Calculated properties

compound; symmetry; system; method; remark; result
tetragonal MgAgAs; P4/nmm, tetragonal; -; DFT (PBEsol); -; "DOS within ~0.4 eV of EF 0.106 states/eV per atom; arithmetic mean of the Voigt and Reuss shear moduli 27.63 GPa; VRH-averaged elastic modulus E 74.03 GPa; elastic tensor component C11 117.9 GPa; elastic tensor component C12 41.28 GPa; elastic tensor component C13 64.97 GPa"
rhombohedral Mg₂PdCu₃; R3̄m, rhombohedral; -; MN12-SX; -; DOS within ~0.4 eV of EF 0.242 states/eV per atom
CuPtAl3; P2/m; 1 + 1 superlattice; OFR2; -; DOS within ~0.4 eV of EF 0.205 states/eV per atom
Mg2Cd2CoCu3; P4mm; 1 + 1 superlattice; DFT (PBEsol); -; "DOS within ~0.4 eV of EF 0.498 states/eV per atom; spin polarisation near the Fermi level -29.51 %; highest spin magnetic moment among all atomic sites 1.017 Bohr magnetons; magnetocrystalline anisotropy energy (MAE, easy axis positive) 0.013 meV atom⁻¹; MAE per unit volume (positive for easy-axis anisotropy) 0.140 MJ/m³; orbital magnetic moment of the most magnetic element 0.114 Bohr magnetons"
orthorhombic VPdPt; Pmmn, orthorhombic; 2 + 2 superlattice; DFT (PBEsol); -; "DOS within ~0.4 eV of EF 0.764 states/eV per atom; arithmetic mean of the Voigt and Reuss shear moduli 111.6 GPa; VRH-averaged elastic modulus E 291.4 GPa; Poisson's ratio (Voigt–Reuss–Hill average) 0.305; polycrystalline longitudinal elastic wave velocity vl 5.349 km/s; speed of sound (shear waves, polycrystal) 2.832 km/s"
tetragonal Ta₅Cu; P4/mmm, tetragonal; -; vdW-DF2; -; DOS within ~0.4 eV of EF 1.029 states/eV per atom
NbSeS; P3m1; 1 + 1 superlattice; OFR2; -; DOS within ~0.4 eV of EF 0.552 states/eV per atom
tetragonal Y₂RuZnC; P4/mmm, tetragonal; -; r2SCAN+SOC; -; DOS within ~0.4 eV of EF 0.335 states/eV per atom
rhombohedral Sc₂GeS; R3̄m, rhombohedral; -; DFT (PBEsol); -; DOS within ~0.4 eV of EF 0.363 states/eV per atom
tetragonal LaPtAuZn₂; P4/nmm, tetragonal; -; DFT (PBEsol); -; DOS within ~0.4 eV of EF 0.546 states/eV per atom
monoclinic ordered Ti₃Sn₀.₅Ge₀.₅N; C2/m, monoclinic; 2 + 2 superlattice; r2SCAN+SOC; -; DOS within ~0.4 eV of EF 0.581 states/eV per atom
tetragonal Ta₂VMn; P4/mmm, tetragonal; -; r2SCAN meta-GGA; -; DOS within ~0.4 eV of EF 0.850 states/eV per atom
hexagonal TiZnGa; P6₃/mmc, hexagonal; -; SOGGA; -; DOS within ~0.4 eV of EF 0.459 states/eV per atom
tetragonal TiMnCo₄Sn₂; P4/nmm, tetragonal; 2 + 2 superlattice; r2SCAN meta-GGA; -; "DOS within ~0.4 eV of EF 0.383 states/eV per atom; spin polarisation near the Fermi level 33.93 %; arithmetic mean of the Voigt and Reuss shear moduli 91.98 GPa; VRH-averaged elastic modulus E 234.1 GPa; highest spin magnetic moment among all atomic sites 3.571 Bohr magnetons; Poisson's ratio (Voigt–Reuss–Hill average) 0.273"
orthorhombic RhPt₂AlGa; Cmmm, orthorhombic; 2 + 2 superlattice; MGGAC; doubtful: the k-mesh, or the interpolation on it, may be too coarse; DOS within ~0.4 eV of EF 0.253 states/eV per atom
Mo6AlPt; Pm-3; 1 + 1 superlattice; DFT-LDA; -; DOS within ~0.4 eV of EF 0.750 states/eV per atom